Calculated properties

At the r²SCAN level, Sc3Co2Ge3 (Cmcm) (-2% biaxial strain in the (001) plane) shows a N(E) within ~0.4 eV of EF of 0.575 states/eV per atom, a strain-induced change in total energy of 10.02 meV per atom and a ⟨σ∥⟩ (tension positive) of -4.690 GPa.

According to WC, MgTi11Si8 (P4/m) (-1.6% biaxial strain in the (001) plane) has a N(E) within ~0.4 eV of EF of 0.750 states/eV per atom.

At the GGA-PBE level, TiVO4 (P-42_1m) shows a N(E) within ~0.4 eV of EF of 0.395 states/eV per atom, a spin polarization near EF of 89.70 % and a highest spin magnetic moment among all atomic sites of 0.963 μ_B.

At the GGA-PBE level, TiPt3Al8 (C222) shows a N(E) within ~0.4 eV of EF of 0.500 states/eV per atom.

At the GGA-PBEsol level, Pt2NiAg2Cu7 (Pmmm) (-2.4% biaxial strain in the (001) plane) shows a N(E) within ~0.4 eV of EF of 0.461 states/eV per atom, a strain-induced change in total energy of 8.760 meV per atom and a ⟨σ∥⟩ (tension positive) of -4.664 GPa.

At the GGA-PBEsol level, Ba4Mg2In2Si3Ge (Fmm2) (-0.5% uniaxial strain along [001]) shows a N(E) within ~0.4 eV of EF of 0.487 states/eV per atom, a strain-induced change in total energy of 0.213 meV per atom and a uniaxial tensile stress (negative in compression) of -0.429 GPa.

According to r²SCAN, Co4GeSi3 (P2_1) (on the lattice of Pt4GeSi3) has a N(E) within ~0.4 eV of EF of 0.876 states/eV per atom.

At the GFN1-xTB (tight binding) level, Ti2WMoS8 (P3m1) (+1.2% shear strain between [1-100] and [11-20]) shows a N(E) within ~0.4 eV of EF of 0.385 states/eV per atom, a strain-induced change in total energy of 0.408 meV per atom and a tangential stress of 0.628 GPa.